Calculated properties

crystal, symmetry, method, frequency of the lowest-lying optic mode at the zone centre [1/cm]
Na4CrSbO6, C2, r2SCAN+U, 123
aluminum chromium vanadium oxide AlCrV2O8, P-1, r2SCAN+U, 112